| formula | space group | method | cell volume per atom [Å^3/atom] |
|---|---|---|---|
| HfPtTe4 | P2/m | vdW-DF2 | 33.4 |